According to rev-vdW-DF2, the reaction SiHCl3* → SiHCl2* + Cl* on Si-terminated tetragonal MoSi2(112) precovered with 8.1 CO per nm² (1.24 nm² cell) (remark: this method missed its lab check on clean surfaces' barriers; the layer has a lower arrangement that the search missed; the barrier may be too high, as the path starts above the reactants' lowest state; the surface itself rearranges; counts from the reactant's rearranged layer; the top may be too high, as its layer is in a higher form than the reactant's; may include a further rebuilding of the surface; a lower path, on which other bonds change too, may exist) has a TS energy vs. gas-phase reactant of 1.21 eV.
According to r2SCAN+rVV10, a polar Pca2_1 Hf0.5Zr0.5O2(001) slab between the (0001) faces of two titanium electrodes shorted together (8 cation planes thick, ordered alloy, hcp Ti strained to fit the film, abrupt single-domain model, polarization counted from cubic fluorite, at the interface that the polarization points toward) (remark: not checked against measurements; the film became distorted at an interface; the film reconstructed here) has a density of atomic contacts across the interface between film-side Zr and electrode-side Ti of 15.1 per nm², a closest Zr(film)···Ti(electrode) contact of 2.91 angstrom and a mean interfacial bond length between film Zr and electrode Ti of 3.40 angstrom.
According to RPBE//rev-vdW-DF2, IrCl(CO)3 adsorbed on Si-terminated IrSi(011) (axes b < a < c) precovered with 3.8 N(CH3)2 per nm² (1.57 nm² cell) (remark: the same calculation in rev-vdW-DF2 missed its lab check on clean surfaces; it may split as it lands) has an energy of adsorption (negative = exothermic) of 0.44 eV.
According to r2SCAN+rVV10 with spin–orbit coupling, interstitial platinum within the layer of free-standing single-layer 2H-MoTe2 (remark: such values missed their lab check) has an acceptor ionization energy (0/1-) of 0.89 eV, an acceptor level (0/1-) below Ec of 0.15 eV, an ε(0/-1) vs. vacuum of -4.06 eV, a double acceptor level (1-/2-) above Ev of 1.49 eV, a double acceptor level (1-/2-) below Ec of -0.45 eV and an ε(-1/-2) vs. vacuum of -3.45 eV.
According to RPBE, manganese cluster (n = 5) on a bare TaC(100) substrate (most stable cluster geometry obtained, surface reaction not included) (remark: the same calculation in r2SCAN+rVV10 missed its lab check) has an average adatom–adatom binding energy per atom of the cluster, isolated-adatom reference (positive = attractive) of 0.84 eV, a single-atom removal energy, referenced to an isolated adatom on the surface of 1.09 eV, a binding energy per atom relative to free atoms (positive = bound) of 2.53 eV and a reaction energy for dissociation into adsorbed fragments of 3 and 2 atoms of 1.55 eV.
According to r²SCAN, interstitial Pt in alpha-Al2O3 (R-3c) (net spin 0 μB at charge 0 and 1 μB at charge -1, in a metastable form at charge 0) (remark: one charge is never the lowest (negative U); this method missed its lab check) has an acceptor ionization energy (0/1-) of 5.40 eV and an acceptor level (0/1-) below Ec of 1.75 eV.
According to r2SCAN+rVV10, a Cl atom (bonded to Ta; Cl-Ta 2.26 Å; one of 2 alike) of intact adsorbed TaCl5 on fluorinated monoclinic HfO2(-111) with a surface F density of 18.3 × 10¹⁴ cm⁻² (θ = 0.76 nm⁻²) (remark: the surface is metastable, as it has a lower form; partly dissociated, with a bond stretched by over 18%; a bond of the surface opens) has a Δz above the uppermost heavy atom of the adsorbate-free surface of 4.3 angstrom.
At the HSE06 ΔSCF level, an Al atom (bonded to 5 O at 1.71 to 2.08 Å; 3.2 Å from the defect's centre; 0.8 Å into the amorphous Al2O3 from the interface) at an O vacancy (charge +2; 0.1 Å into the amorphous Al2O3 from the interface) in a stack of amorphous HfO2 on amorphous Al2O3 (remark: atoms' shifts narrowly missed their lab check; one small model of the interface; includes a wider rearrangement of the stack; atoms move off their sites; a lower structure may be missing; the frozen core made Al's shifts 12% off in test molecules) shows an aluminum 2p binding energy minus its average over the interior of the amorphous Al2O3 lacking the defect of -0.15 eV.
According to HSE, Co at a substitutional site (CoC) in cubic diamond (carbon) (total magnetic moment 0 μB for q = +1 and 1 μB for q = 0) has a configuration-coordinate difference ΔQ between the q = +1 and q = 0 equilibrium geometries of 0.97 amu^½ Å and a maximum atomic displacement between charge states +1 and 0 of 0.10 angstrom.
According to r2SCAN-D4/SMD//B3LYP-D4, the aqueous reaction H2O2 + Sn(OH)(CH3)2(OSn(OH)2(CH3)) → Sn(OH)(CH3)2(OOH) + Sn(OH)3(CH3) (undissociated molecules at 1 mol/L in pure water, no explicit solvent) (remark: checked against only a few measurements) has a Gibbs free energy change for the reaction at 25 °C of -1.0 kJ mol⁻¹.
According to r²SCAN, diamond:Al (Fd-3m host, 0.781% Al occupancy of the C sites, 1.4×10²¹ dopants per cm³) (neutral dopants arranged periodically, fixed undoped r2SCAN cell, without spin-orbit interaction) (remark: not checked against measurements) has a calculated band gap Eg of the undoped host of 4.330 eV.
At the r2SCAN-D4/SMD//B3LYP-D4 level, aqueous Si–N cleavage of the Si(NHSiH3)F2-NHSiH3 cluster model of SiN_x with water as the reactant and NH3 as the promoter (associative pathway, 3 additional explicit waters, etchant concentration 1 mol/L) (remark: this method missed its lab check) shows a complexation free energy at 25 °C (reactant complex minus separated reactants) of 23.3 kJ mol⁻¹, a free energy of TS1 (Si–O formation with H transfer) relative to the isolated reactants at 25 °C of 34.5 kJ mol⁻¹, a Gibbs free energy of the first intermediate (adduct) relative to the separated reactants at 25 °C of -24.1 kJ mol⁻¹, a ΔG‡(TS2, H transfer) measured from the separated reactants at 25 °C of -4.4 kJ mol⁻¹, a relative Gibbs energy of the adduct INT2 (25 °C, separated reactants as zero) of -7.6 kJ mol⁻¹ and a relative Gibbs energy of intermediate 3 (adduct, 25 °C, separated reactants = 0) of 3.4 kJ mol⁻¹.
At the TASK level, the dangling-bond Si atom (neighbours: two N, one O) exchanged for P, near the interface of Si2N2O on Si(001) (distance from interface 2 into the amorphous Si2N2O: 3.4 Å) (remark: one site in one model; shallow levels aren't counted) shows an equilibrium charge state for any Fermi level position in the Si gap of 0.00 e.
According to r²SCAN, lithium metaniobate(10-11) (#161) (LiNbO3-type structure, 16.9 Å slab, relaxed in the 1×1 cell, a corrugated cut whose sides interlock by 0.60 Å, with O outermost on both sides, on one of the slab's two faces, for the outermost O atom) (remark: may depend on the slab's thickness; the slab may have begun to change phase, so it may depend on the thickness) has an outward relaxation from the bulk position (lower of 2 distinct values) of -0.50 angstrom, an outward displacement from the bulk site, higher of its 2 distinct values of 0.14 angstrom, a lateral displacement from the bulk site, lower of 2 distinct values of 1.52 angstrom, an in-plane shift from the bulk-terminated position, upper of its 2 distinct values of 1.87 angstrom, a Bader atomic charge (minimum of 2 unique values) of -1.19 e and a Bader charge (higher of 2 distinct values) of -0.92 e.
According to r2SCAN with a full core hole, the mean spectrum of 64 random O atoms in a-InGaO (In:Ga = 2:1) (defects: none, broadening: 1 eV, energy calibration: ZnO peak (expt.)) (remark: not checked against measurements; a learned potential made the glass) has an oxygen K-edge photoabsorption cross section at peak 1 of 2 of 0.95 Mb and an O K-edge XANES peak height (absolute cross section, 2nd of 2 peaks) of 0.74 Mb.
At the r2SCAN-D4/SMD//B3LYP-D4 with no outer waters level, the aqueous conversion of [Ce(C6H6NO6)(H2O)5] (distorted capped square antiprismatic, doublet, ligand bound by 1 amine N and 3 carboxyl O) to [Ce(C6H6NO6)(H2O)2] (trigonal prismatic, doublet, ligand bound by 1 amine N and 3 carboxyl O) (balanced by liquid water; ligand, in any protonation state: nitrilotriacetate) (remark: not checked against measurements; Ce's f orbital was held fixed, which can move it by several kJ/mol) shows a standard Gibbs energy change at 25 °C of 10.9 kJ mol⁻¹.
At the rev-vdW-DF2 level, HCHO on CH2CHCHCH2-precovered Ru(0001) (2.0 CH2CHCHCH2/nm²) (slab cell with a surface area of 1.02 nm²) (remark: this method missed its lab check on clean surfaces) shows an energy of adsorption (negative = exothermic) of -1.50 eV and a ΔE_ads relative to the clean surface (positive = weaker adsorption) of -0.10 eV.
According to HSE06 on r2SCAN+rVV10 geometries, antipolar orthorhombic (Pbca) HfO2 with Be on 3.12% of the cation sites and compensating vacancies on 1.56% of the O sites (clamped to the polar phase's (001) plane at +2% biaxial strain, in its own lowest orientation, one quasi-random Hf31BeO63 cell) (remark: not checked against measurements) has a total energy difference with respect to the Pca2_1 ferroelectric film of 5.1 meV per formula unit.
According to HSE06-D3(BJ)//r2SCAN+rVV10, the etch step (*C)Si(OH)3 + H2O(g) → *CH + Si(OH)4(g) (H2O breaking the last Si-C back bond; once the site has reacted with 2 H2O) on 4H-SiC(0001):H (1 H per top Si) (A_cell = 0.98 nm²) (remark: may include the relief of strain in an etched pit; on the hexagonally stacked one of this polytype's two terraces) has a calculated E_LUMO − E_HOMO of the reacted thin slab (surface states counted, any gas product removed) of 3.40 eV, a slab HOMO energy vs. vacuum after reaction, with any gas-phase product removed of -6.41 eV and an E_LUMO − E_vac of the slab (after the step, any gaseous product desorbed) of -3.01 eV.
According to HSE, indium vacancy (V_In) in the vicinity of the Al2O3/In0.5Ga0.5As(110) interface (depth 7.0 Å in In0.5Ga0.5As from interface 2, the lower (110) In0.5Ga0.5As face in contact with Al2O3, bonded to 4 As) (remark: one site in one model) has a net magnetic moment (spin only) in charge state -3 of 0.00 μB and a d_min(As–As) across the vacancy, q = -3 of 3.47 angstrom.
At the r2SCAN+rVV10 level, a gain peak (mostly the antisymmetric C-H stretch of CH3 bonded to Si) in the infrared difference spectrum (after less before, reacting groups only, field normal to the surface, 20 cm-1 line width) of the step SiHMe3 → SiMe3* + H* on bare Mo(110) (1.1 nm² cell) (remark: such values missed their lab check in r2SCAN+rVV10; the product may have lower forms) shows a harmonic vibrational frequency of 3084 cm^-1.
At the HSE level, interstitial oxygen near the interface between amorphous Al2O3 and the underlying amorphous SiO2 (3.4 Å from interface 1 on the a-Al2O3 side, q = +1: 1 O + 1 Si neighbours, q = -2: 2 Si neighbours) (remark: one site in one model; shallow levels aren't counted; includes a wider rearrangement of the stack; the defect moves or rebonds away from this site; its depth differs with its charge) shows an equilibrium trap charge state with EF at Ev of a-Al2O3 of 1 e and a stable charge state with the Fermi level at the conduction band minimum of a-Al2O3 of -2 e.
At the LAK ΔSCF on r2SCAN geometries level, a hydroxyl's O at an O vacancy holding two H (charge +2) in amorphous In-Ga-Zn-O (In:Ga:Zn = 1:2:1) (remark: a learned potential made the glass; without the cell's charged background, about 0.2 eV higher per unit of positive charge; some sites include a lasting rearrangement of the glass) shows an average O 1s chemical shift from the mean oxygen binding energy in the defect-free film (8 sites) of 1.60 eV, an Eb(O 1s, lowest of 8 sites) − Eb(O 1s, defect-free film mean) of 0.98 eV and an O 1s binding energy minus its mean over O atoms in the defect-free film, highest of 8 sites of 2.23 eV.
At the PBEsol on rescaled r2SCAN geometries level, a single C atom inserted into amorphous Ta50C25N25 (zero-point energy omitted, average of the model structures) (remark: not checked against measurements; one hop may have a higher saddle; exchange with the host's own atoms wasn't searched, and may be easier; for H in metallic glasses such barriers are mostly above the measured ones; a learned potential made the glass) shows an apparent activation energy of permeation per atom, diamond reference of 2.74 eV.